With ωB97X-D3(BJ), we obtain for ScCl3 + Si2H6 → Sc(SiH3)Cl2 + SiH3Cl (silylation, gas phase) a Sc-Si bond length in the first product (bond formed by the reaction) of 2.68 Å, a first-product Mayer bond order for the newly created Sc–Si bond of 0.94, a charge on Sc in the first product from Hirshfeld population analysis of 0.65 e, a new Si–Cl bond length in the second product of 2.05 Å, a BO_Mayer(Si–Cl) of the new bond in product 2 of 1.13 and a q(Si) (Hirshfeld, second product) of 0.34 e.